Simulation summary

Calculations on cubic Os₃Ge₄P₃ (#229) (temperature: 300) with Boltzmann equation in PET-MAD, on a structure that the potential relaxed and DFT didn't yield a mean lattice thermal conductivity at 300 K by the Boltzmann equation in a learned potential of 7.87 W/(m K), a lattice thermal conductivity in its best direction at 300 K by the Boltzmann equation in a learned potential of 7.87 W/(m K), a lattice thermal conductivity in its worst direction at 300 K by the Boltzmann equation in a learned potential of 7.87 W/(m K), a ratio of the best direction's lattice thermal conductivity to the worst's at 300 K by the Boltzmann equation in a learned potential of 1.00, a mean lattice thermal conductivity with one isotope of each element at 300 K by the Boltzmann equation in a learned potential of 8.07 W/(m K) and a mean width of the phonons, as a share of their frequency, at 300 K by the Boltzmann equation in a learned potential of 0.81 %.
Calculations on SrY3BiSi3O13 (P21) (temperature: 300) with Boltzmann equation in PET-MAD, on a structure that the potential relaxed and DFT didn't yield a mean lattice thermal conductivity at 300 K by the Boltzmann equation in a learned potential of 1.03 W/(m K), a lattice thermal conductivity in its best direction at 300 K by the Boltzmann equation in a learned potential of 1.09 W/(m K), a lattice thermal conductivity in its worst direction at 300 K by the Boltzmann equation in a learned potential of 0.98 W/(m K), a ratio of the best direction's lattice thermal conductivity to the worst's at 300 K by the Boltzmann equation in a learned potential of 1.11, a mean lattice thermal conductivity with one isotope of each element at 300 K by the Boltzmann equation in a learned potential of 1.03 W/(m K) and a mean width of the phonons, as a share of their frequency, at 300 K by the Boltzmann equation in a learned potential of 4.63 %.
With Boltzmann equation in PET-MAD, on a structure that the potential relaxed and DFT didn't, we obtain for monoclinic CuCdGe₃As₅ (#9) (temperature: 300) (remark: without scattering by electrons) a mean lattice thermal conductivity at 300 K by the Boltzmann equation in a learned potential of 5.47 W/(m K) and a mean lattice thermal conductivity with one isotope of each element at 300 K by the Boltzmann equation in a learned potential of 5.54 W/(m K).
Calculations on cubic LiLuFeH₆ (#216) (temperature: 300) with Boltzmann equation in PET-MAD, on a structure that the potential relaxed and DFT didn't yield a mean lattice thermal conductivity at 300 K by the Boltzmann equation in a learned potential of 4.17 W/(m K), a lattice thermal conductivity in its best direction at 300 K by the Boltzmann equation in a learned potential of 4.17 W/(m K), a lattice thermal conductivity in its worst direction at 300 K by the Boltzmann equation in a learned potential of 4.17 W/(m K), a ratio of the best direction's lattice thermal conductivity to the worst's at 300 K by the Boltzmann equation in a learned potential of 1.00, a mean lattice thermal conductivity with one isotope of each element at 300 K by the Boltzmann equation in a learned potential of 4.19 W/(m K) and a mean width of the phonons, as a share of their frequency, at 300 K by the Boltzmann equation in a learned potential of 3.90 %.
With Boltzmann equation in PET-MAD, on a structure that the potential relaxed and DFT didn't, we obtain for rhombohedral KAl₃SnP₄ (#160) (temperature: 300) a mean lattice thermal conductivity at 300 K by the Boltzmann equation in a learned potential of 10.42 W/(m K), a lattice thermal conductivity in its best direction at 300 K by the Boltzmann equation in a learned potential of 14.50 W/(m K), a lattice thermal conductivity in its worst direction at 300 K by the Boltzmann equation in a learned potential of 2.25 W/(m K), a ratio of the best direction's lattice thermal conductivity to the worst's at 300 K by the Boltzmann equation in a learned potential of 6.46, a mean lattice thermal conductivity with one isotope of each element at 300 K by the Boltzmann equation in a learned potential of 10.67 W/(m K) and a mean width of the phonons, as a share of their frequency, at 300 K by the Boltzmann equation in a learned potential of 0.62 %.
With Boltzmann equation in PET-MAD, on a structure that the potential relaxed and DFT didn't, we obtain for rhombohedral Cs₂CaSe₂O₆ (#166) (temperature: 300) a mean lattice thermal conductivity at 300 K by the Boltzmann equation in a learned potential of 1.31 W/(m K), a lattice thermal conductivity in its best direction at 300 K by the Boltzmann equation in a learned potential of 1.55 W/(m K), a lattice thermal conductivity in its worst direction at 300 K by the Boltzmann equation in a learned potential of 0.85 W/(m K), a ratio of the best direction's lattice thermal conductivity to the worst's at 300 K by the Boltzmann equation in a learned potential of 1.83, a mean lattice thermal conductivity with one isotope of each element at 300 K by the Boltzmann equation in a learned potential of 1.32 W/(m K) and a mean width of the phonons, as a share of their frequency, at 300 K by the Boltzmann equation in a learned potential of 4.00 %.
With Boltzmann equation in PET-MAD, on a structure that the potential relaxed and DFT didn't, we obtain for AgGaSi2As4 (I-42m) (temperature: 300, grain: 50) a mean lattice thermal conductivity at 300 K by the Boltzmann equation in a learned potential of 6.78 W/(m K), a lattice thermal conductivity in its best direction at 300 K by the Boltzmann equation in a learned potential of 7.51 W/(m K), a lattice thermal conductivity in its worst direction at 300 K by the Boltzmann equation in a learned potential of 5.34 W/(m K), a ratio of the best direction's lattice thermal conductivity to the worst's at 300 K by the Boltzmann equation in a learned potential of 1.41, a mean lattice thermal conductivity with one isotope of each element at 300 K by the Boltzmann equation in a learned potential of 6.86 W/(m K) and a mean width of the phonons, as a share of their frequency, at 300 K by the Boltzmann equation in a learned potential of 0.92 %.
Calculations on trigonal ordered Mg₀.₇₅Zn₀.₂₅O (#164) (temperature: 300) with Boltzmann equation in PET-MAD, on a structure that the potential relaxed and DFT didn't yield a mean lattice thermal conductivity at 300 K by the Boltzmann equation in a learned potential of 11.01 W/(m K), a mean lattice thermal conductivity with one isotope of each element at 300 K by the Boltzmann equation in a learned potential of 11.68 W/(m K), a mean width of the phonons, as a share of their frequency, at 300 K by the Boltzmann equation in a learned potential of 1.84 %, a share of the heat-carrying phonons' scattering that is by four-phonon collisions at 300 K by the Boltzmann equation in a learned potential of 8.9 % and a free path beyond which half of the heat is carried at 300 K by the Boltzmann equation in a learned potential of 8.9 nm.
Calculations on tetragonal Li₂BeSiS₄ (#82) (temperature: 300) with Boltzmann equation in PET-MAD, on a structure that the potential relaxed and DFT didn't yield a mean lattice thermal conductivity at 300 K by the Boltzmann equation in a learned potential of 13.25 W/(m K), a lattice thermal conductivity in its best direction at 300 K by the Boltzmann equation in a learned potential of 13.56 W/(m K), a lattice thermal conductivity in its worst direction at 300 K by the Boltzmann equation in a learned potential of 12.64 W/(m K), a ratio of the best direction's lattice thermal conductivity to the worst's at 300 K by the Boltzmann equation in a learned potential of 1.07, a mean lattice thermal conductivity with one isotope of each element at 300 K by the Boltzmann equation in a learned potential of 13.49 W/(m K) and a mean width of the phonons, as a share of their frequency, at 300 K by the Boltzmann equation in a learned potential of 0.68 %.
Calculations on cubic Li₃Sc₃Mg₂Pb₄ (#215) (temperature: 300, grain: 50) with Boltzmann equation in PET-MAD, on a structure that the potential relaxed and DFT didn't yield a mean lattice thermal conductivity at 300 K by the Boltzmann equation in a learned potential of 6.61 W/(m K), a lattice thermal conductivity in its best direction at 300 K by the Boltzmann equation in a learned potential of 6.61 W/(m K), a lattice thermal conductivity in its worst direction at 300 K by the Boltzmann equation in a learned potential of 6.61 W/(m K), a ratio of the best direction's lattice thermal conductivity to the worst's at 300 K by the Boltzmann equation in a learned potential of 1.00, a mean lattice thermal conductivity with one isotope of each element at 300 K by the Boltzmann equation in a learned potential of 6.68 W/(m K) and a mean width of the phonons, as a share of their frequency, at 300 K by the Boltzmann equation in a learned potential of 1.20 %.
Calculations on tetragonal gallium monoxide (GaO) (#84) (temperature: 300) with Boltzmann equation in PET-MAD, on a structure that the potential relaxed and DFT didn't yield a mean lattice thermal conductivity at 300 K by the Boltzmann equation in a learned potential of 20.86 W/(m K), a lattice thermal conductivity in its best direction at 300 K by the Boltzmann equation in a learned potential of 36.48 W/(m K), a lattice thermal conductivity in its worst direction at 300 K by the Boltzmann equation in a learned potential of 13.05 W/(m K), a ratio of the best direction's lattice thermal conductivity to the worst's at 300 K by the Boltzmann equation in a learned potential of 2.79, a mean lattice thermal conductivity with one isotope of each element at 300 K by the Boltzmann equation in a learned potential of 21.28 W/(m K) and a mean width of the phonons, as a share of their frequency, at 300 K by the Boltzmann equation in a learned potential of 0.80 %.
With Boltzmann equation in PET-MAD, on a structure that the potential relaxed and DFT didn't, we obtain for CuIn2PS2 (P-4m2) (temperature: 300) a mean lattice thermal conductivity at 300 K by the Boltzmann equation in a learned potential of 6.39 W/(m K), a mean lattice thermal conductivity with one isotope of each element at 300 K by the Boltzmann equation in a learned potential of 6.43 W/(m K), a mean width of the phonons, as a share of their frequency, at 300 K by the Boltzmann equation in a learned potential of 1.73 %, a share of the lattice thermal conductivity that is tunnelling between modes at 300 K by the Boltzmann equation in a learned potential of 3.45 %, a share of the heat-carrying phonons' scattering that is by four-phonon collisions at 300 K by the Boltzmann equation in a learned potential of 21.1 % and a free path beyond which half of the heat is carried at 300 K by the Boltzmann equation in a learned potential of 91.3 nm.
With Boltzmann equation in PET-MAD, on a structure that the potential relaxed and DFT didn't, we obtain for ZnGeN2 (Pmc21) (temperature: 300, grain: 20) a mean lattice thermal conductivity at 300 K by the Boltzmann equation in a learned potential of 75.38 W/(m K), a lattice thermal conductivity in its best direction at 300 K by the Boltzmann equation in a learned potential of 83.11 W/(m K), a lattice thermal conductivity in its worst direction at 300 K by the Boltzmann equation in a learned potential of 67.00 W/(m K), a ratio of the best direction's lattice thermal conductivity to the worst's at 300 K by the Boltzmann equation in a learned potential of 1.24, a mean lattice thermal conductivity with one isotope of each element at 300 K by the Boltzmann equation in a learned potential of 84.52 W/(m K) and a mean width of the phonons, as a share of their frequency, at 300 K by the Boltzmann equation in a learned potential of 0.58 %.
With Boltzmann equation in PET-MAD, on a structure that the potential relaxed and DFT didn't, we obtain for tetragonal SrHg₂Sb₂ (#141) (temperature: 300) a mean lattice thermal conductivity at 300 K by the Boltzmann equation in a learned potential of 0.94 W/(m K), a lattice thermal conductivity in its best direction at 300 K by the Boltzmann equation in a learned potential of 1.22 W/(m K), a lattice thermal conductivity in its worst direction at 300 K by the Boltzmann equation in a learned potential of 0.37 W/(m K), a ratio of the best direction's lattice thermal conductivity to the worst's at 300 K by the Boltzmann equation in a learned potential of 3.27, a mean lattice thermal conductivity with one isotope of each element at 300 K by the Boltzmann equation in a learned potential of 0.94 W/(m K) and a mean width of the phonons, as a share of their frequency, at 300 K by the Boltzmann equation in a learned potential of 3.78 %.
With Boltzmann equation in PET-MAD, on a structure that the potential relaxed and DFT didn't, we obtain for cubic Be₄TeO₇ (#216) (temperature: 300) a mean lattice thermal conductivity at 300 K by the Boltzmann equation in a learned potential of 67.04 W/(m K), a lattice thermal conductivity in its best direction at 300 K by the Boltzmann equation in a learned potential of 67.04 W/(m K), a lattice thermal conductivity in its worst direction at 300 K by the Boltzmann equation in a learned potential of 67.04 W/(m K), a ratio of the best direction's lattice thermal conductivity to the worst's at 300 K by the Boltzmann equation in a learned potential of 1.00, a mean lattice thermal conductivity with one isotope of each element at 300 K by the Boltzmann equation in a learned potential of 71.00 W/(m K) and a mean width of the phonons, as a share of their frequency, at 300 K by the Boltzmann equation in a learned potential of 0.34 %.
Calculations on tetragonal BeAlBS₄ (#82) (temperature: 300, grain: 20) with Boltzmann equation in PET-MAD, on a structure that the potential relaxed and DFT didn't yield a mean lattice thermal conductivity at 300 K by the Boltzmann equation in a learned potential of 35.10 W/(m K), a lattice thermal conductivity in its best direction at 300 K by the Boltzmann equation in a learned potential of 37.37 W/(m K), a lattice thermal conductivity in its worst direction at 300 K by the Boltzmann equation in a learned potential of 30.56 W/(m K), a ratio of the best direction's lattice thermal conductivity to the worst's at 300 K by the Boltzmann equation in a learned potential of 1.22, a mean lattice thermal conductivity with one isotope of each element at 300 K by the Boltzmann equation in a learned potential of 35.88 W/(m K) and a mean width of the phonons, as a share of their frequency, at 300 K by the Boltzmann equation in a learned potential of 0.45 %.
Calculations on orthorhombic Zn₂PI (#33) (temperature: 300) with Boltzmann equation in PET-MAD, on a structure that the potential relaxed and DFT didn't yield a mean lattice thermal conductivity at 300 K by the Boltzmann equation in a learned potential of 0.87 W/(m K), a lattice thermal conductivity in its best direction at 300 K by the Boltzmann equation in a learned potential of 0.96 W/(m K), a lattice thermal conductivity in its worst direction at 300 K by the Boltzmann equation in a learned potential of 0.82 W/(m K), a ratio of the best direction's lattice thermal conductivity to the worst's at 300 K by the Boltzmann equation in a learned potential of 1.17, a mean lattice thermal conductivity with one isotope of each element at 300 K by the Boltzmann equation in a learned potential of 0.88 W/(m K) and a mean width of the phonons, as a share of their frequency, at 300 K by the Boltzmann equation in a learned potential of 4.86 %.
Calculations on monoclinic Ni₂AsO₄F (#9) (temperature: 300) with Boltzmann equation in PET-OMat, on a structure that the potential relaxed and DFT didn't yield a mean lattice thermal conductivity at 300 K by the Boltzmann equation in a learned potential of 3.74 W/(m K), a mean lattice thermal conductivity with one isotope of each element at 300 K by the Boltzmann equation in a learned potential of 3.75 W/(m K), a mean width of the phonons, as a share of their frequency, at 300 K by the Boltzmann equation in a learned potential of 2.19 %, a share of the lattice thermal conductivity that is tunnelling between modes at 300 K by the Boltzmann equation in a learned potential of 14.13 %, a share of the heat-carrying phonons' scattering that is by four-phonon collisions at 300 K by the Boltzmann equation in a learned potential of 5.2 % and a free path beyond which half of the heat is carried at 300 K by the Boltzmann equation in a learned potential of 33.2 nm.
Calculations on rhombohedral MgPdO₃ (#148) (temperature: 300) with Boltzmann equation in PET-MAD, on a structure that the potential relaxed and DFT didn't yield a mean lattice thermal conductivity at 300 K by the Boltzmann equation in a learned potential of 20.27 W/(m K), a lattice thermal conductivity in its best direction at 300 K by the Boltzmann equation in a learned potential of 22.40 W/(m K), a lattice thermal conductivity in its worst direction at 300 K by the Boltzmann equation in a learned potential of 16.03 W/(m K), a ratio of the best direction's lattice thermal conductivity to the worst's at 300 K by the Boltzmann equation in a learned potential of 1.40, a mean lattice thermal conductivity with one isotope of each element at 300 K by the Boltzmann equation in a learned potential of 20.83 W/(m K) and a mean width of the phonons, as a share of their frequency, at 300 K by the Boltzmann equation in a learned potential of 0.86 %.
With Boltzmann equation in PET-MAD, on a structure that the potential relaxed and DFT didn't, we obtain for MgAl2Te4 (Pmm2) (temperature: 300) a mean lattice thermal conductivity at 300 K by the Boltzmann equation in a learned potential of 7.11 W/(m K), a lattice thermal conductivity in its best direction at 300 K by the Boltzmann equation in a learned potential of 10.54 W/(m K), a lattice thermal conductivity in its worst direction at 300 K by the Boltzmann equation in a learned potential of 3.35 W/(m K), a ratio of the best direction's lattice thermal conductivity to the worst's at 300 K by the Boltzmann equation in a learned potential of 3.15, a mean lattice thermal conductivity with one isotope of each element at 300 K by the Boltzmann equation in a learned potential of 7.48 W/(m K) and a mean width of the phonons, as a share of their frequency, at 300 K by the Boltzmann equation in a learned potential of 0.80 %.
Calculations on rhombohedral CuVO₂ (#166) (temperature: 300, grain: 50) with Boltzmann equation in PET-OMat, on a structure that the potential relaxed and DFT didn't yield a mean lattice thermal conductivity at 300 K by the Boltzmann equation in a learned potential of 16.55 W/(m K), a lattice thermal conductivity in its best direction at 300 K by the Boltzmann equation in a learned potential of 23.35 W/(m K), a lattice thermal conductivity in its worst direction at 300 K by the Boltzmann equation in a learned potential of 13.14 W/(m K), a ratio of the best direction's lattice thermal conductivity to the worst's at 300 K by the Boltzmann equation in a learned potential of 1.78, a mean lattice thermal conductivity with one isotope of each element at 300 K by the Boltzmann equation in a learned potential of 16.66 W/(m K) and a mean width of the phonons, as a share of their frequency, at 300 K by the Boltzmann equation in a learned potential of 5.17 %.
With Boltzmann equation in PET-MAD, on a structure that the potential relaxed and DFT didn't, we obtain for orthorhombic HfWRe₂N₆ (#20) (temperature: 300) a mean lattice thermal conductivity at 300 K by the Boltzmann equation in a learned potential of 20.73 W/(m K), a lattice thermal conductivity in its best direction at 300 K by the Boltzmann equation in a learned potential of 26.29 W/(m K), a lattice thermal conductivity in its worst direction at 300 K by the Boltzmann equation in a learned potential of 10.29 W/(m K), a ratio of the best direction's lattice thermal conductivity to the worst's at 300 K by the Boltzmann equation in a learned potential of 2.55, a mean lattice thermal conductivity with one isotope of each element at 300 K by the Boltzmann equation in a learned potential of 21.40 W/(m K) and a mean width of the phonons, as a share of their frequency, at 300 K by the Boltzmann equation in a learned potential of 0.47 %.
With Boltzmann equation in PET-MAD, on a structure that the potential relaxed and DFT didn't, we obtain for tetragonal CsMgP (#129) (temperature: 300) a mean lattice thermal conductivity at 300 K by the Boltzmann equation in a learned potential of 3.49 W/(m K), a lattice thermal conductivity in its best direction at 300 K by the Boltzmann equation in a learned potential of 4.63 W/(m K), a lattice thermal conductivity in its worst direction at 300 K by the Boltzmann equation in a learned potential of 1.20 W/(m K), a ratio of the best direction's lattice thermal conductivity to the worst's at 300 K by the Boltzmann equation in a learned potential of 3.87, a mean lattice thermal conductivity with one isotope of each element at 300 K by the Boltzmann equation in a learned potential of 3.53 W/(m K) and a mean width of the phonons, as a share of their frequency, at 300 K by the Boltzmann equation in a learned potential of 1.65 %.
Calculations on CuAu2VTe4 (P-42m) (temperature: 300) with Boltzmann equation in PET-MAD, on a structure that the potential relaxed and DFT didn't yield a mean lattice thermal conductivity at 300 K by the Boltzmann equation in a learned potential of 2.71 W/(m K), a lattice thermal conductivity in its best direction at 300 K by the Boltzmann equation in a learned potential of 2.90 W/(m K), a lattice thermal conductivity in its worst direction at 300 K by the Boltzmann equation in a learned potential of 2.61 W/(m K), a ratio of the best direction's lattice thermal conductivity to the worst's at 300 K by the Boltzmann equation in a learned potential of 1.11, a mean lattice thermal conductivity with one isotope of each element at 300 K by the Boltzmann equation in a learned potential of 2.72 W/(m K) and a mean width of the phonons, as a share of their frequency, at 300 K by the Boltzmann equation in a learned potential of 2.44 %.
With Boltzmann equation in PET-MAD, on a structure that the potential relaxed and DFT didn't, we obtain for orthorhombic CuPd₃O₄ (#65) (temperature: 300) a mean lattice thermal conductivity at 300 K by the Boltzmann equation in a learned potential of 45.17 W/(m K), a lattice thermal conductivity in its best direction at 300 K by the Boltzmann equation in a learned potential of 53.70 W/(m K), a lattice thermal conductivity in its worst direction at 300 K by the Boltzmann equation in a learned potential of 36.60 W/(m K), a ratio of the best direction's lattice thermal conductivity to the worst's at 300 K by the Boltzmann equation in a learned potential of 1.47, a mean lattice thermal conductivity with one isotope of each element at 300 K by the Boltzmann equation in a learned potential of 48.75 W/(m K) and a mean width of the phonons, as a share of their frequency, at 300 K by the Boltzmann equation in a learned potential of 0.60 %.
Calculations on trigonal LuCuTeSe (#156) (temperature: 300) with Boltzmann equation in PET-MAD, on a structure that the potential relaxed and DFT didn't yield a mean lattice thermal conductivity at 300 K by the Boltzmann equation in a learned potential of 3.73 W/(m K), a lattice thermal conductivity in its best direction at 300 K by the Boltzmann equation in a learned potential of 4.20 W/(m K), a lattice thermal conductivity in its worst direction at 300 K by the Boltzmann equation in a learned potential of 2.80 W/(m K), a ratio of the best direction's lattice thermal conductivity to the worst's at 300 K by the Boltzmann equation in a learned potential of 1.50, a mean lattice thermal conductivity with one isotope of each element at 300 K by the Boltzmann equation in a learned potential of 3.74 W/(m K) and a mean width of the phonons, as a share of their frequency, at 300 K by the Boltzmann equation in a learned potential of 2.52 %.
With Boltzmann equation in PET-MAD, on a structure that the potential relaxed and DFT didn't, we obtain for orthorhombic CsBaCuO₂ (#62) (temperature: 300) a mean lattice thermal conductivity at 300 K by the Boltzmann equation in a learned potential of 1.83 W/(m K), a lattice thermal conductivity in its best direction at 300 K by the Boltzmann equation in a learned potential of 2.05 W/(m K), a lattice thermal conductivity in its worst direction at 300 K by the Boltzmann equation in a learned potential of 1.60 W/(m K), a ratio of the best direction's lattice thermal conductivity to the worst's at 300 K by the Boltzmann equation in a learned potential of 1.28, a mean lattice thermal conductivity with one isotope of each element at 300 K by the Boltzmann equation in a learned potential of 1.83 W/(m K) and a mean width of the phonons, as a share of their frequency, at 300 K by the Boltzmann equation in a learned potential of 4.12 %.
With Boltzmann equation in PET-MAD, on a structure that the potential relaxed and DFT didn't, we obtain for tetragonal K₂ZnV₂O₇ (#113) (temperature: 300) a mean lattice thermal conductivity at 300 K by the Boltzmann equation in a learned potential of 0.85 W/(m K), a lattice thermal conductivity in its best direction at 300 K by the Boltzmann equation in a learned potential of 1.00 W/(m K), a lattice thermal conductivity in its worst direction at 300 K by the Boltzmann equation in a learned potential of 0.56 W/(m K), a ratio of the best direction's lattice thermal conductivity to the worst's at 300 K by the Boltzmann equation in a learned potential of 1.79, a mean lattice thermal conductivity with one isotope of each element at 300 K by the Boltzmann equation in a learned potential of 0.86 W/(m K) and a mean width of the phonons, as a share of their frequency, at 300 K by the Boltzmann equation in a learned potential of 6.97 %.
Calculations on monoclinic Pb₃BiNiNb₃O₁₃ (#7) (temperature: 300) with Boltzmann equation in PET-OMat, on a structure that the potential relaxed and DFT didn't yield a mean lattice thermal conductivity at 300 K by the Boltzmann equation in a learned potential of 0.99 W/(m K), a lattice thermal conductivity in its best direction at 300 K by the Boltzmann equation in a learned potential of 1.10 W/(m K), a lattice thermal conductivity in its worst direction at 300 K by the Boltzmann equation in a learned potential of 0.90 W/(m K), a ratio of the best direction's lattice thermal conductivity to the worst's at 300 K by the Boltzmann equation in a learned potential of 1.23, a mean lattice thermal conductivity with one isotope of each element at 300 K by the Boltzmann equation in a learned potential of 0.99 W/(m K) and a mean width of the phonons, as a share of their frequency, at 300 K by the Boltzmann equation in a learned potential of 4.93 %.
With Boltzmann equation in PET-MAD, on a structure that the potential relaxed and DFT didn't, we obtain for Mg2SeS (R-3m) (temperature: 300) a mean lattice thermal conductivity at 300 K by the Boltzmann equation in a learned potential of 5.10 W/(m K), a lattice thermal conductivity in its best direction at 300 K by the Boltzmann equation in a learned potential of 5.14 W/(m K), a lattice thermal conductivity in its worst direction at 300 K by the Boltzmann equation in a learned potential of 5.07 W/(m K), a ratio of the best direction's lattice thermal conductivity to the worst's at 300 K by the Boltzmann equation in a learned potential of 1.01, a mean lattice thermal conductivity with one isotope of each element at 300 K by the Boltzmann equation in a learned potential of 5.24 W/(m K) and a mean width of the phonons, as a share of their frequency, at 300 K by the Boltzmann equation in a learned potential of 2.35 %.
With Boltzmann equation in PET-MAD, on a structure that the potential relaxed and DFT didn't, we obtain for HgAs2 (Pna21) (temperature: 300) a mean lattice thermal conductivity at 300 K by the Boltzmann equation in a learned potential of 0.75 W/(m K), a mean lattice thermal conductivity with one isotope of each element at 300 K by the Boltzmann equation in a learned potential of 0.75 W/(m K), a mean width of the phonons, as a share of their frequency, at 300 K by the Boltzmann equation in a learned potential of 4.68 %, a share of the lattice thermal conductivity that is tunnelling between modes at 300 K by the Boltzmann equation in a learned potential of 9.31 %, a share of the heat-carrying phonons' scattering that is by four-phonon collisions at 300 K by the Boltzmann equation in a learned potential of 24.0 % and a free path beyond which half of the heat is carried at 300 K by the Boltzmann equation in a learned potential of 59.5 nm.
With Boltzmann equation in PET-MAD, on a structure that the potential relaxed and DFT didn't, we obtain for tetragonal Cd₂SnP₂Se (#119) (temperature: 300) a mean lattice thermal conductivity at 300 K by the Boltzmann equation in a learned potential of 9.13 W/(m K), a lattice thermal conductivity in its best direction at 300 K by the Boltzmann equation in a learned potential of 10.59 W/(m K), a lattice thermal conductivity in its worst direction at 300 K by the Boltzmann equation in a learned potential of 6.22 W/(m K), a ratio of the best direction's lattice thermal conductivity to the worst's at 300 K by the Boltzmann equation in a learned potential of 1.70, a mean lattice thermal conductivity with one isotope of each element at 300 K by the Boltzmann equation in a learned potential of 9.48 W/(m K) and a mean width of the phonons, as a share of their frequency, at 300 K by the Boltzmann equation in a learned potential of 1.09 %.